DFT results

Sr6YMn(BO3)6 [P-1], at 600 K by r2SCAN+U -> κ$_{lat}$ (a axis) 1.2 W m⁻¹ K⁻¹, κ$_{L}$ along b 1.2 W m⁻¹ K⁻¹, c-axis lattice thermal conductivity 1.1 W m⁻¹ K⁻¹
InSbSe [Pm], T = 600 K by r2SCAN+rVV10 -> phononic part of the thermal conductivity 1.4 W m⁻¹ K⁻¹, isotope-pure lattice thermal conductivity (LTC) 1.4 W m⁻¹ K⁻¹, lattice thermal conductivity of a polycrystal with 100 nm grains 1.1 W m⁻¹ K⁻¹, phonon thermal diffusivity D$_{ph}$ 1.2 mm²/s, volumetric heat capacity at constant volume 1.23 MJ/(m³ K), anharmonic linewidth/frequency (heat-capacity-weighted, %) 2.4
CuRuF$_{6}$ [P$\bar{1}$], T = 300 K by r²SCAN -> κ$_{lat}$ (a axis) 5.9 W m⁻¹ K⁻¹, κ$_{L}$ along b 4.4 W m⁻¹ K⁻¹, c-axis lattice thermal conductivity 8.4 W m⁻¹ K⁻¹
MgZnO$_{2}$ [Pmc2$_{1}$], T = 600 K by r²SCAN -> phononic part of the thermal conductivity 15 W m⁻¹ K⁻¹, isotope-pure lattice thermal conductivity (LTC) 15 W m⁻¹ K⁻¹, lattice thermal conductivity of a polycrystal with 100 nm grains 9.4 W m⁻¹ K⁻¹, phonon thermal diffusivity D$_{ph}$ 4.5 mm²/s, volumetric heat capacity at constant volume 3.26 MJ/(m³ K), anharmonic linewidth/frequency (heat-capacity-weighted, %) 2.0
Cu$_{2}$GaAlSe$_{2}$S$_{2}$ [C2], T = 300 K by r²SCAN -> phononic part of the thermal conductivity 6.4 W m⁻¹ K⁻¹, isotope-pure lattice thermal conductivity (LTC) 6.4 W m⁻¹ K⁻¹, lattice thermal conductivity of a polycrystal with 100 nm grains 2.6 W m⁻¹ K⁻¹, phonon thermal diffusivity D$_{ph}$ 3.4 mm²/s, volumetric heat capacity at constant volume 1.88 MJ/(m³ K), anharmonic linewidth/frequency (heat-capacity-weighted, %) 2.6
Ba$_{4}$In$_{2}$Te$_{2}$Se$_{5}$ [P4/mbm], T = 600 K by r2SCAN+rVV10 -> phononic part of the thermal conductivity 0.55 W m⁻¹ K⁻¹, isotope-pure lattice thermal conductivity (LTC) 0.55 W m⁻¹ K⁻¹, lattice thermal conductivity of a polycrystal with 100 nm grains 0.49 W m⁻¹ K⁻¹, phonon thermal diffusivity D$_{ph}$ 0.43 mm²/s, volumetric heat capacity at constant volume 1.27 MJ/(m³ K), anharmonic linewidth/frequency (heat-capacity-weighted, %) 4.8
schafarzikite-type MgSb$_{2}$O$_{4}$, T = 300 K by r²SCAN -> phononic part of the thermal conductivity 4.6 W m⁻¹ K⁻¹, isotope-pure lattice thermal conductivity (LTC) 4.7 W m⁻¹ K⁻¹, lattice thermal conductivity of a polycrystal with 100 nm grains 3.2 W m⁻¹ K⁻¹, phonon thermal diffusivity D$_{ph}$ 2.2 mm²/s, volumetric heat capacity at constant volume 2.10 MJ/(m³ K), anharmonic linewidth/frequency (heat-capacity-weighted, %) 1.7
Cu$_{2}$CdSiTe$_{2}$Se$_{2}$ [Fmm2], T = 600 K by r2SCAN+rVV10 -> phononic part of the thermal conductivity 1.5 W m⁻¹ K⁻¹, isotope-pure lattice thermal conductivity (LTC) 1.5 W m⁻¹ K⁻¹, lattice thermal conductivity of a polycrystal with 100 nm grains 0.99 W m⁻¹ K⁻¹, phonon thermal diffusivity D$_{ph}$ 0.90 mm²/s, volumetric heat capacity at constant volume 1.65 MJ/(m³ K), anharmonic linewidth/frequency (heat-capacity-weighted, %) 7.0